crystal & space group & system & method & result \\
\hline
olivine-type MgMnGeO4 & - & - & r2SCAN+U & calculated band-gap energy 2.4 eV \\
NaNi2AlO6 & Cmcm, No. 63 & - & r2SCAN+U+rVV10 & calculated E_g^dir 2.08 eV \\
FrAc2SbTe2 & P-3m1, No. 164 & - & r2SCAN+D4 & D_calc 6.64 g/cm^3; signed distance to the hull of all other phases (positive above) 6 meV/atom \\
AcAl3 & P63/mmc, No. 194 & - & r²SCAN & atomic volume 24 Å³/atom \\
Ni3IrO6 & R3, No. 146 & - & r²SCAN & maximum local moment m_max 1.37 μB; spontaneous magnetization 0.36 T; magnitude of the spin polarization at the Fermi level 100 % \\
orthorhombic BeSiN2 & Pna21 & - & r²SCAN & shear modulus 188 GPa; tensile modulus 446 GPa \\
Ga5V4O16(PO4)·H2O & P1, No. 1 & - & r²SCAN & depth of the hole polaron level 2.63 eV; self-trapped hole (STH) binding energy 1.32 eV; depth of the self-trapped hole level on O 2.63 eV \\
SrMgCdP2 & P21/c, No. 14 & temperature: 300, carriers: holes, doping: 19 & r²SCAN & polar phonon effective energy ħω_eff 35 meV; longitudinal modulus C_L as entered in AMSET 115 GPa \\
ZrNbSi & Pnma, No. 62 & - & r²SCAN & atomic volume 18 Å³/atom \\
NaCoNiAl3Si & P4/nmm, No. 129 & - & r²SCAN & formation energy -0.4 eV/atom \\
(101)-oriented HfNb3Se2 surface & C2/m, No. 12 & - & r2SCAN+rVV10 & surface energy 0.7 J m-2 \\
Co19Ir5 & P-6m2, No. 187 & - & r²SCAN & maximum local moment m_max 2.01 μB; spontaneous magnetization 1.64 T; magnitude of the spin polarization at the Fermi level 59 %; energy gain of the FM state over the most stable alternative spin configuration 70 meV per magnetic atom \\